| Crystal | Space group | System | Theory | Remark | Result |
|---|---|---|---|---|---|
| loss of N2 from Ru(CO)4(N2) to give Ru(CO)4 in the gas phase | - | - | B2GP-PLYP-D3(BJ)//ωB97X-D3(BJ) | not checked against measurements | bond dissociation energy D_0 0.36 eV |
| unsupported w-ZnO(10-10) film (P6_3mc, 8 cation layers) | - | unpassivated | LDA on r2SCAN+rVV10 geometries | not checked against measurements | surface formation energy (mean of both faces) 1.1 J/m2; energy above the bulk wurtzite phase (P63mc) 148.7 meV per cation; vacuum-level difference ΔE_vac between the two sides (absolute value) 0.00 eV |
| Nb + I system (two neutral atoms in free space) | - | lowest electronic state found, relative to the separated-atom limit | scalar-relativistic PBE0 | not checked against measurements | interaction energy at a separation of 1.4 Å 56.50 eV; interaction energy at a separation of 1.5 Å 37.48 eV; interaction energy at a separation of 1.6 Å 24.30 eV; interaction energy at a separation of 1.8 Å 9.183 eV; interaction energy at a separation of 2 Å 1.858 eV; interaction energy at a separation of 2.2 Å -1.546 eV |
| wurtzite CoO(0001) with 5.7 bridging OH per nm² (a model of cobalt's native oxide) | - | reaction [C2H3O2]* + MoCl5 → Cl* + [C2H3O2]MoCl4* at a full inhibitor layer of acetic acid (bound by AcOH + OH* → C2H3O2* + H2O; 5.7 per nm²), 1.40 nm² cell, gas at 10 Pa | transition-state theory on r2SCAN+rVV10 | not checked against measurements; from a constrained structure, not a true saddle; its electronic state is in doubt; other bonds change too; the adsorbed precursor is ionized, so this holds only at about one per cell; the product can fall back, so it assumes a further step that takes 1 s; with estimated vibrations | log10 of the net rate per site in s⁻¹ at 250 °C, ignoring competing reactions -4.1; log10 of the net rate per site in s⁻¹ at 400 °C, ignoring competing reactions -6.1; log10 of the net rate per site in s⁻¹ at 550 °C, ignoring competing reactions -7.4 |
| hydroxylated α-cristobalite SiO2(101) (single silanols, 4.9 OH/nm²) | - | Al atom (in CH4AlO; bonded to O and C, and to 2 O of the surface) of the adsorbed product of the step O-AlMe2* + H2O → O-AlMe(OH)* + CH4 (earlier: AlMe3 monomer binds at O-H and loses Me as CH4), adsorbed at a surface density of 0.61 × 10¹⁴ per cm² | r2SCAN ΔSCF on r2SCAN+rVV10 geometries | its lab check passed, but had no case like this; its calibration, in a metal, may not carry over; the product may have lower forms | Al 2p3/2 BE (vs. E_vac of the adsorbate-free surface, one-point calibration to experiment) 79.66 eV |
| fluorinated α-Al2O3(0001) with 15.3 F/nm² | - | reaction Al(NMe2)2* + F* + HNMe2(g) → Al(NMe2)3* + HF(g) at a top Al atom (originally bonded to 3 O and 3 F), 1.37 nm² supercell | rev-vdW-DF2//r2SCAN+rVV10 | not checked against measurements; a state may be metastable; the last uptake includes an O atom's return to its site | energy change on ligand uptake 1.96 eV |
| a-InGaZnO4 model prepared by cooling at 3 K/ps | - | Zn atom (bonded to 4 O at 1.95 to 2.00 Å), non-defective cell, melt-quench realization 4 | r2SCAN with semicore states | such values missed their lab check; a learned potential made the glass | ⁶⁷Zn quadrupole coupling C_Q (eQV_zz/h) 10.5 MHz |
| Pd2Si | P-62m, #189 | randomly located oxygen interstitial defects (O_i), concentration of 5.8 per 100 host sites | PBEsol | part may come from the host's own distortion; many defects may have changed form on relaxing; a cell changed shape, which a film might not allow | atomic RMSD from ideal lattice sites 0.27 Å; largest principal strain against the perfect crystal at equal volume (in any cell, uncertain by up to 2 points) 3.2 %; average number of Si neighbors per interstitial atom 1.9; average number of Pd neighbors per interstitial atom 0.7 |